According to HSE06 on r2SCAN geometries, a Ga atom (bonded to 4 O; 2.25 Å from the defect) at an O vacancy (charge 0; the missing O was bonded to 1 In, 2 Ga and 1 Zn; nearest metals In at 1.6 Å, Zn at 2.0 Å, Ga at 2.3 Å, Ga at 2.5 Å and Ga at 2.8 Å) in amorphous form of InGaZnO₄ (remark: such values missed their lab check; a learned potential made the glass) has a C_Q(⁷¹Ga) of 40.3 MHz.